Compound & Symmetry & Case & Functional & Remark & Result \\
\hline
HfSc2P2 & P4/mbm & selenium dopant on a phosphorus site, sublattice concentration 1/16 & TASK & - & density of states within about 0.4 eV of the Fermi energy 0.596 states/eV per atom \\
GaNbHf2 & - & thin film exposing the (110) face, around 7 angstroms thick, outermost gallium swapped out for zinc & PBEsol & doubtful & density of states within about 0.2 eV of the Fermi energy 0.941 states/eV per atom \\
Cu2RuBa3O9 & P-3m1 & neutral hydrogen interstitial, 30 atoms per supercell, pure elements as reference & PBEsol & doubtful & formation enthalpy -1.06 eV \\
4H(b)-TaSe2 & - & scandium dopant on a tantalum site (site 1 of 2), sublattice concentration 1/16 & BEEF-vdW & doubtful: the cells may differ in a second way, such as a distortion that only some of them made, so their differences needn't come from the stated change & density of states within about 0.4 eV of the Fermi energy 0.534 states/eV per atom \\